crystal; symmetry; method; volume [Å³ per atom]
In18Mo2SeO36; P-3; HSE06; 12.1
Li3S4Sb; Pmn21; r2SCAN; 22.0
YIrO4; P21/c; r2SCAN; 12.1
CFNbZr; R3m; r2SCAN; 16.7
CuPS; Pnma; r2SCAN+rVV10; 17.1
Bi2SSe2; R-3m; r2SCAN+D4; 28.3
Co8Cu; I4/mmm; r2SCAN; 10.9
GaNi2SbZr2; I-42d; r2SCAN+rVV10; 17.8
RbTl3(IO3)6; P-1; r2SCAN; 17.6
Bi6MoO12; P1; HSE06; 18.0
La3Mg3Ru2; P4/mmm; r2SCAN+rVV10; 24.7
Bi7Cl40GaK16; Cm; HSEsol; 27.0